gaseous Zn(SiMe3)2, name: bis(trimethylsilyl)zinc; binary-encounter-Bethe (BEB) theory on G0W0 levels//ωB97X-D3(BJ) (remark: this method missed its lab check); maximum total EI cross section 30.8 Å²
reaction Rh(MeCp)* → Rh* + (MeCp)* on Rh(100); harmonic transition-state theory on rev-vdW-DF2 (remark: this method missed its lab check on barriers); log10 of the backward rate constant in site⁻¹ s⁻¹ at 300 °C and unit coverages 9.4
B1-phase GaN with Li occupying 12.5% and Zr occupying 25% of cation sites, stress-free, one quasi-random Ga30Zr12Li6N48 cell; DFT-r2SCAN (remark: the same calculation in r2SCAN+rVV10 missed its lab check); energy referenced to the wurtzite polymorph 316.9 meV per formula unit
Ga-doped rocksalt Zn0.67Mg0.33O with Ga on 4.17% of cation sites and charge-compensating cation vacancies on 2.08%, stress-free, one quasi-random Zn29Mg16Ga2O48 cell; HSE06 on r2SCAN+rVV10 geometries (remark: this method missed its lab check); calculated Eg (counting any defect levels) 3.6 eV
dissociation of adsorbed IrH(CO)4 into adsorbed Ir(CO)4 and H on NH-precovered Ir(111) (5.8 NH per nm²), 1.03 nm² cell; harmonic transition-state theory on RPBE//rev-vdW-DF2 (remark: the layer rearranges into a higher form than its reference, and a lower one may exist; may be too fast, as any rise to the separated fragments isn't counted); log10 of the reactive sticking coefficient at 300 °C, neglecting site blocking by the layer -0.8
the reaction Zr(CH3CH(CH2)CH3)Cl3* → Zr(CH3C(CH2)CH3)Cl3* + H* on Al-terminated D023-ZrAl3(110); harmonic transition-state theory on rev-vdW-DF2 (remark: this method missed its lab check on barriers; the barrier may be too low, as DFT didn't follow the whole path); log10 of the forward rate constant in s⁻¹ at 200 °C 9.0; log10 of the forward rate constant in s⁻¹ at 300 °C 9.7; log10 of the forward rate constant in s⁻¹ at 400 °C 10.2; log10 of the backward rate constant in site⁻¹ s⁻¹ at 300 °C and unit coverages 9.0
N-substituted 2H-MoTe2 (P63/mmc, 1% of Te replaced, N_N = 2.6×10²⁰ cm⁻³), bulk layered crystal, periodic array of neutral dopants, at the undoped r2SCAN+rVV10 lattice; r2SCAN+rVV10 (remark: not checked against measurements); average relative lattice constant change expected on relaxing the supercell -0.101 %; c-axis strain εc for an unconstrained cell 0.042 %; lattice strain ε⊥c for an unconstrained cell -0.173 %; fractional lattice constant change divided by dopant number density -3.89 Å3; calculated strain-only band gap change ΔEg on doping 0.007 eV
antiferrodistortive STO, Tc_Ti center, net spin 2 μB at charge +1 and 3 μB at charge 0; r2SCAN + one-dimensional multiphonon theory with HSE06 coupling (remark: the carrier changes its orbital on the way; depends on the cell's size; may include a distortion of the host itself; from an extrapolated curve; such values missed their lab check badly, and real capture can be far faster); σp(T = 300 K) for direct multiphonon capture of a hole at a defect of charge 0 2.3e-16 cm²
atomic I adsorbed on Al-terminated θ-CuAl2(001) precovered with 15.7 Al per nm², 1.46 nm² cell; rev-vdW-DF2; net atoms-in-molecules (AIM) charge of the adsorbate -0.70 e; ΔΦ (after minus before adsorption) 0.31 eV; largest harmonic frequency of the adsorbed species 125 cm^-1
hexagonal lanthana, Si_La-v_La complex, charge -2, C1 but nearly Cs symmetry; RPBE at r2SCAN's lattice; average distance between the defect Si atom and 4 neighboring O atoms 1.669 angstrom
(001) surface of monoclinic WO3, bare at first, after ligand exchange of 3.7 O per nm² at a ratio of 2 Br per O, removal of one surface atom as WO2Br2(g), 1.08 nm² cell; rev-vdW-DF2//r2SCAN+rVV10 (remark: not checked against measurements; an upper bound); energy required for removal at the least strongly held site found, any ligands being taken from the surface 3.56 eV
first intermediate in the aqueous cleavage of the Sn-O bond of Sn(OH)3-OIn(OH)2(H2O) (a cluster model of an oxide of In, Ga, Zn or Sn, such as IGZO or ITO) by HF2⁻, 3 further explicit waters, etchant at 1 mol/L, a path on which the metal first binds the new group; at this point: with the bond whole and a new group other than water on the metal; B3LYP-D4/C-PCM; angle between the newly formed bond and the leaving-group bond 87 deg
carbon on the oxygen site in an amorphous HfO2/amorphous SiO2 stack between TiN(001) electrodes with 1.7 excess oxygen atoms per nm², in the electrode's outer plane at interface 2 (with the amorphous SiO2), at a site bonded to 1 Si + 1 Ti, 8.6×10¹³ per cm²; LAK (remark: one site in one model; the defect moves or rebonds away from this site; includes a wider rearrangement of the stack; not checked against measurements); defect formation energy at the Fermi energy of the electrode relative to graphite and O2 molecules 6.75 eV
SiO2(101) (α-cristobalite, 4.9 single silanols/nm²), band of the O-H stretch of weakly hydrogen-bonded OH bonded to Si (2 modes per cell) at the reacting site after the step O-MoCl4* + SiH4 → O-MoHCl3* + SiH3Cl (earlier: MoCl5 binds at O-H and loses Cl as HCl), 1.6 nm² cell; rev-vdW-DF2 (remark: the product may have lower forms); average length of the bonds undergoing the stretching vibration 0.976 angstrom
hydroxyl-covered anatase TiO2(001) with a terminal OH density of 4.7 × 10¹⁴ cm⁻², O atom (in HI2OTi; bonded to H and Ti, and to Ti of the surface; donating an H bond to O) of the adsorbed product of the step O-TiI3* + H2O → O-TiI2(OH)* + HI (earlier: TiI4 binds at O-H and loses I as HI), coverage 0.78 per nm²; PBEsol ΔSCF on r2SCAN+rVV10 geometries (remark: not checked against measurements; the real surface's full reconstruction is left out; the product may have lower forms); O 1s chemical shift referenced to the oxygen atom bonded to 2 H in the free H2O molecule -3.44 eV
silicon-I, Bi_Si-v_Si complex, charge 0, spin 1/2, about Cs symmetry, nucleus: Si with 4 Si at 2.36 Å, 6.66 Å from the atom with the most spin; PBEsol on HSE06 geometries (remark: the ground state is unsure; may be spin-contaminated); atomic spin population (Voronoi partitioning) -0.011 electrons
SiH3CH3(ads) → CH3(ads) + SiH3(ads) on NbSi2(10-12) (Si termination, I precoverage 5.2 nm⁻²), 1.53 nm² cell; harmonic transition-state theory on rev-vdW-DF2 (remark: this method missed its lab check on clean surfaces' barriers; the layer rearranges into a higher form than its reference, and a lower one may exist; an adsorbed state may be short-lived; the surface itself rearranges; a lower path, on which other bonds change too, may exist); log10 of the backward rate constant in site⁻¹ s⁻¹ at 300 °C and unit coverages -9.2
amorphous In-Ga oxide (In:Ga = 1:5), O atom (of a hydroxyl; neighbours Ga at 2.10 Å (which has 6 O), In at 2.13 Å (6 O), In at 2.33 Å (5 O); H at 0.980 Å; 0.98 Å from the defect) at interstitial H (charge +1; as a hydroxyl; nearest metals Ga at 2.3 Å, In at 2.4 Å, Ga at 2.5 Å, In at 2.7 Å and Ga at 2.8 Å); LAK on r2SCAN geometries (remark: such values missed their lab check; a learned potential made the glass); C_Q (e²qQ/h) of ¹⁷O 5.21 MHz; quadrupole asymmetry parameter η 0.87
AlN (000-1) surface, 2×2, Al adatoms, otherwise adsorbate-free, reaction GaCl3(g) → GaCl2* + Cl* (dissociative adsorption; GaCl2 goes to the N rest atom and Cl to the Al adatom) at an adatom and the nearest rest atom (bare Al and bare N), 1.00 nm² cell; RPBE//r2SCAN+rVV10 (remark: r2SCAN+rVV10 missed its lab check on barriers; other bonds change too); reverse barrier 0.19 eV
lone Pb ad-atom directly on RuAl(110), with no layer in between; transition-state theory on RPBE with rev-vdW-DF2's prefactor (remark: the same calculation in r2SCAN+rVV10 missed its lab check on barriers); adatom hop rate per path along the second-easiest diffusion direction at 25 °C 65000 s⁻¹; adatom hop rate per path along the second-easiest diffusion direction at 100 °C 2.3e+06 s⁻¹; adatom hop rate per path along the second-easiest diffusion direction at 250 °C 1.3e+08 s⁻¹; adatom hop rate per path along the second-easiest diffusion direction at 400 °C 1.2e+09 s⁻¹
Mg segregated at the fcc Al Σ5 (310)[001] symmetric tilt GB, substituting for Al, 3.96 solute atoms per nm²; r2SCAN + Landauer transport (remark: this method missed its lab check on pure metals' clean boundaries; may not be converged); change in specific resistance relative to the clean grain boundary 0.115 fΩ m²; area-specific resistance 0.460 fΩ m²; mean electron reflection probability 39.8 %; Landauer conductance divided by cross-sectional area 0.8654 ×10¹⁵ S/m²
the reaction CH3OH* → CH3O* + H* on Mo(110) precovered with 7.1 CO per nm², 1.12 nm² cell; harmonic transition-state theory on r2SCAN+rVV10//rev-vdW-DF2 (remark: the same calculation in rev-vdW-DF2 missed its lab check on clean surfaces' barriers; the barrier may be too high, as the path starts above the reactants' lowest state); log10 of the forward rate constant in s⁻¹ at 200 °C 9.1; log10 of the forward rate constant in s⁻¹ at 300 °C 9.8; log10 of the forward rate constant in s⁻¹ at 400 °C 10.4; log10 of the backward rate constant in site⁻¹ s⁻¹ at 300 °C and unit coverages -1.2
amorphous Ga2O3, Ga atom (bonded to 4 O at 1.78 to 1.86 Å), defect-free, quenched sample 5; DFT-r2SCAN (remark: such values missed their lab check; a learned potential made the glass); ⁷¹Ga quadrupolar coupling constant C_Q -13.8 MHz; quadrupole asymmetry parameter η 0.47
solvated second intermediate (INT2) in F⁻ cleavage of the Si-N bond of cluster SiF3-NHSi(CH3)3 (SiCN model) in aqueous solution, 3 further explicit waters, etchant at 1 mol/L, associative path; at this point: adduct; ωB97M-V/SMD//B3LYP-D4; Wiberg bond index of the Si–N bond to the leaving group 0.64; central Si atomic charge (IAO) 1.94 e; leaving-nitrogen IAO charge -1.16 e; WBI of the newly formed Si–O bond 0.32
Zn-O bond-breaking reaction between HF and Zn(OH)(H2O)2-OIn(OH)2(H2O) in water (model cluster for oxides of In, Ga, Zn or Sn, including IGZO and ITO), 3 further explicit waters, etchant at 1 mol/L, a path on which the metal first binds the new group; ωB97M-V/SMD//B3LYP-D4 (remark: this method missed its lab check; includes the metal's uptake of water; the metal may hold too few waters; forms with a further bridge, which can be much lower, were left out); E_elec(RC) rel. to isolated reactants -111.7 kJ mol⁻¹; electronic energy of the second transition state relative to the separated reactants (Zn-O forms and Zn-O breaks) -75.8 kJ/mol
shorted thin-film capacitor of wurtzite-structured Al0.67Sc0.33N(0001) with Ti-terminated TiN(111) as top and bottom electrodes, 8 cation planes thick, ordered alloy with zigzag chains of the rarer cation, rock-salt TiN strained to fit the film, single domain, with Mg in place of all the outermost cations at its top interface, polarized away from the top interface; TASK on r2SCAN+rVV10 geometries (remark: not checked against measurements; the electrode is strained by up to 5.6%); top-contact Schottky barrier for electrons minus that of the stoichiometric contact 1.01 eV
a free-standing (111) film of 6 cation layers cut from polar orthorhombic (Pca21) ZrO2, polar axis c, with 1 × (OH⁻ added on the positive face and H⁺ added on the negative face), doped with 1 Ti for Zr per 46 Å² cell, dopants in the outermost cation layer at the polarization's positive face; PBEsol on r2SCAN+rVV10 geometries (remark: not checked against measurements; sensitive to the arrangement of H); change in E_vac(positive polar face) − E_vac(negative polar face) due to doping 0.10 eV
interstitial H near the interface of SiO2 on Si0.75Ge0.25(001) strained to Si, 0.6 Å into the amorphous SiO2 from interface 1, bonded to 1 Si at charge +1, bonded to 1 Si at charge -1; DFT-HSE06 (remark: one site in one model; its rebonding leaves an atom further out short of a bond); total spin magnetic moment (q = 0) 1 Bohr magnetons; shortest bond length of the H atom, to Si, charge state 0 1.478 angstrom; Q(H) from IAO analysis, charge state 0 -0.15 e; largest atomic Hirshfeld spin population, on Si, charge state 0 0.48 Bohr magnetons
zinc blende indium phosphide, N_P-v_P complex, charge 0, spin 1/2, about C1 symmetry, nucleus: In with 1 N at 2.23 Å and 3 P at 2.58 to 2.59 Å, 3.72 Å from the atom with the most spin; r2SCAN on HSE06 geometries (remark: this charge is never the stable one; the isotropic part lacks core polarization; in a test radical the isotropic part was over 25% off the all-electron value); Fermi contact hyperfine parameter a of ¹¹⁵In 193 MHz; b(¹¹⁵In) (A∥ = a + 2b) 8.42 MHz
c-indium(III) oxide, N_i center, net spin 1 μB at charge +4 and 0 μB at charge +3, in a metastable form at charge +3; r2SCAN + one-dimensional multiphonon theory with HSE06 coupling (remark: the same atoms are lower as another defect; the carrier changes its orbital on the way; one charge would lose its carrier to a band; from an extrapolated curve; near or past the s-wave limit, so it only shows fast capture; such values missed their lab check badly, and real capture can be far faster); direct multiphonon-emission cross section for conduction-band electron capture at 300 K, q = +4 2.1e-13 cm²
O vacancy near the interface of orthorhombic HfO2(100) on amorphous SiO2, 5.8 Å into the orthorhombic HfO2 from interface 1, at a site bonded to 3 Hf; DFT-HSE06 (remark: one site in one model; shallow levels aren't counted); stable charge state with the Fermi level at the VBM of orthorhombic HfO2 2 e; stable charge state with the Fermi level at the CBM of orthorhombic HfO2 -2 e
monoclinic hafnia (P21/c), C_O-Si_Hf complex, charge -1, spin 1/2, on the O site with 4 Hf at a mean 2.20 Å, about C1 symmetry, nucleus: O with 3 Hf at 2.06 to 2.11 Å, 2.56 Å from the atom with the most spin; r2SCAN on HSE06 geometries (remark: this charge is never the stable one); electric quadrupole interaction constant eQV_zz/h of O-17 1.49 MHz; atomic spin population (Voronoi partitioning) 0.082 electrons